Within r²SCANh, orthorhombic Co3Cu2Hf3Sb3Sc2Sn2 in Imm2 is found to have a cell volume per atom of 18.7 Å³/atom.